DFT results

r2SCAN predicts that Cu2Zr2GeSiP2 [P-4m2, #115] has a Cu–P nearest-neighbor distance of 2.41 Å, a Ge–Si nearest-neighbor distance of 2.55 Å and a Zr–P nearest-neighbor distance of 2.72 Å.